| crystal | system | method | remark | C_Q (e²qQ/h) of ⁷¹Ga [MHz] | asymmetry parameter η of the electric field gradient tensor |
|---|---|---|---|---|---|
| amorphous InGaZnO4 of low density (5.53 g/cm³) | Ga atom (bonded to 4 O; to 5 O without the defect; 2.45 Å from the defect) at an O vacancy holding one H (charge -1; as H on metal; the missing O was bonded to 1 In, 2 Ga and 1 Zn; nearest metals Ga at 1.8 Å, In at 2.5 Å, Ga at 2.5 Å, Zn at 2.7 Å and Zn at 2.9 Å) | r2SCAN meta-GGA | such values missed their lab check; a learned potential made the glass; it may ionize in a larger cell; metals trap two of the electrons, and in HSE06 such forms are almost never as stable as charge +1; includes a lasting rearrangement of the glass | 20.0 | 0.61 |